Task: estimate the transition-state theory on r2SCAN+rVV10 result for tetrakis(dimethylamido)hafnium adsorbed on a full inhibitor layer of benzenethiol (bound by PhSH → C6H5S* + ½ H2; 5.4 per nm²) on bare Cu(111) slab (1.48 nm² cell, gas at 10 Pa) (remark: not checked against measurements; with estimated vibrations).
Answer: log10 of the equilibrium fractional coverage of the molecular (non-dissociated) precursor state at 250 °C, ignoring its reactions -9.8

Q: What does scalar-relativistic ωB97M-V give for a free pair of neutral nitrogen and palladium atoms (lowest electronic state found, relative to the separate atoms) (remark: not checked against measurements)?
A: The two-body interaction energy at 0.15 Å separation is 10555.8 eV, the two-body interaction energy at 0.2 Å separation is 6187.4 eV, the two-body interaction energy at 0.25 Å separation is 3870.1 eV, the two-body interaction energy at 0.3 Å separation is 2524.9 eV, the two-body interaction energy at 0.35 Å separation is 1718.2 eV and the two-body interaction energy at 0.4 Å separation is 1216.7 eV.

Q: What does ωB97M-V//PBE0-D3(BJ) give for the gas-phase reaction GeI4 + HF → GeFI3 + HI (remark: not checked against measurements; the barrier from the reactants' complex may be much higher)?
A: The single-step enthalpy of the transition state relative to separated reactants at 298 K is 122.3 kJ/mol, the apparent Gibbs free energy barrier of the single step at 298 K and 1 bar, relative to infinitely separated reactants is 160 kJ/mol, the apparent Gibbs free energy barrier of the single step at 500 K and 1 bar, relative to infinitely separated reactants is 187 kJ/mol and the apparent Gibbs free energy barrier of the single step at 700 K and 1 bar, relative to infinitely separated reactants is 213 kJ/mol.

Task: estimate the HISS result for a pair made of the fluorine interstitial and the hydrogen interstitial in InGaZnO4 (P2/m) (with its cations ordered, net spin 1 μB at charge +1 and 0 μB at charge 0) (remark: the same atoms are lower as another defect; such values missed their lab check).
Answer: emission bandwidth at 0 K for electron capture by a center of charge +1 0.57 eV